{"formula": "cubic LaAlO3", "sg": "Pm-3m", "case": "+1.6% biaxial strain in the (001) plane", "xc": "r2SCAN+rVV10", "remark": "doubtful", "hole mass (harmonic mean over directions) [m_e]": 0.907}
{"formula": "ordered LiTa0.5Nb0.5O3", "sg": "R3", "case": "at 5 GPa", "xc": "DFT (PBE)", "hole mass (harmonic mean over directions) [m_e]": 1.728}
{"formula": "ordered K0.5Li0.5NbO3", "sg": "R32", "case": "at 16 GPa", "xc": "DFT (LDA)", "hole mass (harmonic mean over directions) [m_e]": 1.542}
{"formula": "Zn5SSe2Te2", "sg": "R3m", "case": "-1.2% uniaxial strain along [11-20]", "xc": "DFT (PBE)", "remark": "doubtful: the differences between the cells may be largely numerical noise or rounding", "hole mass (harmonic mean over directions) [m_e]": 0.193}
{"formula": "ordered YAl2.5Ga0.5N4", "sg": "P4/mmm", "case": "cell parameters taken from Y2Sc5GaN8", "xc": "DFT (PBEsol)", "hole mass (harmonic mean over directions) [m_e]": 0.330}
{"formula": "Ca2PH", "sg": "P-6m2", "case": "at 6 GPa", "xc": "DFT (PBEsol)", "hole mass (harmonic mean over directions) [m_e]": 1.051}
{"formula": "MgCd2SSe2", "sg": "Imm2", "xc": "AM05", "remark": "doubtful", "hole mass (harmonic mean over directions) [m_e]": 0.327}
{"formula": "Cs2HgS2", "sg": "Pbam", "xc": "DFT (PBEsol)", "hole mass (harmonic mean over directions) [m_e]": 2.921}
{"formula": "high cristobalite (SiO2)", "case": "at 3 GPa", "xc": "MS2", "remark": "doubtful", "hole mass (harmonic mean over directions) [m_e]": 1.574}
{"formula": "ordered PbHf0.5Ti0.5O3", "sg": "Pmm2", "case": "+2% strain applied along the [010] axis", "xc": "DFT (PBEsol)", "remark": "doubtful", "hole mass (harmonic mean over directions) [m_e]": 0.517}
{"formula": "HgPtF6", "sg": "R-3m", "xc": "DFT (PBE)", "remark": "doubtful", "hole mass (harmonic mean over directions) [m_e]": 4.600}
{"formula": "ScAlO3", "sg": "R3c", "case": "ε = +3.6% along [11-20], all other strain components zero", "xc": "DFT (PBE)", "hole mass (harmonic mean over directions) [m_e]": 1.028, "energy relative to the unstrained cell [meV/atom]": 13.51, "uniaxial stress, positive in tension [GPa]": 12.10}
{"formula": "ordered Sr0.5Ca0.5ZrO3", "sg": "P4/mmm", "xc": "PW91", "remark": "doubtful", "hole mass (harmonic mean over directions) [m_e]": 1.225}
{"formula": "ordered Ga0.25Al0.75N", "sg": "Pm", "case": "+2% biaxial strain parallel to (010)", "xc": "DFT (r2SCAN)", "hole mass (harmonic mean over directions) [m_e]": 0.686, "energy relative to the unstrained cell [meV/atom]": 11.30, "mean in-plane stress, positive in tension [GPa]": 8.392}
{"formula": "cubic BaZrO3", "sg": "Pm-3m", "case": "-2.4% uniaxial strain along [110]", "xc": "vdW-DF-cx", "remark": "doubtful", "hole mass (harmonic mean over directions) [m_e]": 1.176}
{"formula": "Al3P2As", "sg": "P3m1", "case": "+1.6% biaxial strain in the (0001) plane", "xc": "DFT (PBE)", "hole mass (harmonic mean over directions) [m_e]": 0.300, "energy relative to the unstrained cell [meV/atom]": 5.748, "mean in-plane stress, positive in tension [GPa]": 2.631}
{"formula": "Cs4BiNbBr12", "sg": "R-3m", "case": "cell parameters taken from Cs4BiNbI12", "xc": "DFT (PBEsol)", "hole mass (harmonic mean over directions) [m_e]": 3.863}
{"formula": "Ag2TaNbO6", "sg": "R3", "xc": "TPSS", "hole mass (harmonic mean over directions) [m_e]": 1.649}
{"formula": "BaSrHf2O6", "sg": "P4/mmm", "case": "+1.6% biaxial strain in the (110) plane", "xc": "RPBE", "remark": "doubtful", "hole mass (harmonic mean over directions) [m_e]": 1.394}
{"formula": "In2GaAl3N6", "sg": "Cm", "xc": "DFT (PBEsol)", "hole mass (harmonic mean over directions) [m_e]": 0.593}
{"formula": "CdSb2TiS6", "sg": "R3", "xc": "PBEsol+U", "hole mass (harmonic mean over directions) [m_e]": 0.595}
{"formula": "ordered W0.5Mo0.5S1.75Se0.25", "sg": "P3m1", "case": "biaxially strained by +2% in the (0001) plane, cell otherwise fixed", "xc": "DFT (PBEsol)", "remark": "doubtful: the gap is so narrow that the bands may be inverted", "hole mass (harmonic mean over directions) [m_e]": 0.763}
{"formula": "21R-SiC", "sg": "R3m", "case": "+1.6% biaxial strain in the (0001) plane", "xc": "GFN1-xTB (tight binding)", "hole mass (harmonic mean over directions) [m_e]": 0.748, "measured": "unstrained SiC (alpha, wurtzite, P63mc): hole mass = 1 m_e (300 K)"}
{"formula": "ordered Sn0.5Si0.5O2", "sg": "C2", "xc": "DFT (r2SCAN)", "hole mass (harmonic mean over directions) [m_e]": 2.032}
{"formula": "demicheleite-(Cl) (BiSCl)", "sg": "Pnma", "case": "+0.5% biaxial strain parallel to (001)", "xc": "DFT (LDA)", "hole mass (harmonic mean over directions) [m_e]": 0.594}
{"formula": "ordered Cd0.5Zn0.5S0.5Se0.5", "sg": "P3m1", "case": "at 4 GPa", "xc": "DFT (PBEsol)", "hole mass (harmonic mean over directions) [m_e]": 0.267}
{"formula": "Ti2N2O", "sg": "Cmc21", "xc": "SCAN", "remark": "doubtful", "hole mass (harmonic mean over directions) [m_e]": 1.806}
{"formula": "Sc2Ge2Te5", "sg": "P-3m1", "xc": "rev-vdW-DF2", "hole mass (harmonic mean over directions) [m_e]": 1.101}
{"formula": "ordered CuAl0.5Ga0.5O2", "sg": "P-3m1", "case": "-1.6% biaxial strain parallel to (10-10)", "xc": "DFT (PBE)", "remark": "doubtful", "hole mass (harmonic mean over directions) [m_e]": 3.382}
{"formula": "Ruddlesden-Popper Sr2ZrO4", "case": "-1.6% strain applied along the [001] axis", "xc": "WC", "hole mass (harmonic mean over directions) [m_e]": 1.450, "energy relative to the unstrained cell [meV/atom]": 2.675, "uniaxial stress, positive in tension [GPa]": -3.477}
{"formula": "CdZnSeTe", "sg": "P3m1", "case": "+2.25% biaxial strain in the (11-20) plane", "xc": "DFT (LDA)", "hole mass (harmonic mean over directions) [m_e]": 0.154, "energy relative to the unstrained cell [meV/atom]": 7.556, "mean in-plane stress, positive in tension [GPa]": 1.958}
{"formula": "WO3", "sg": "Pm-3m", "case": "-4.5% uniaxial strain along [001], other dimensions held", "xc": "DFT (PBE)", "remark": "doubtful", "hole mass (harmonic mean over directions) [m_e]": 1.745}